Q: What does r²SCAN-L give for ErZrCo2 (Fm-3m)?
A: The density of states within about 0.2 eV of the Fermi level is 0.456 states/eV per atom, the mean Fermi velocity is 4.576 10⁵ m/s, the spin polarisation near the Fermi level is 34.09 % and the largest spin moment on one atom is 2.671 μB.